Simulation summary

compound; space group; case; method; remark; formation energy [eV]
Ca8As5S; I-4; neutral As vacancy (site 1 of 2), 28-atom cell, from the pure elements; SOGGA; doubtful: it includes the strain energy of another functional's geometry; 1.33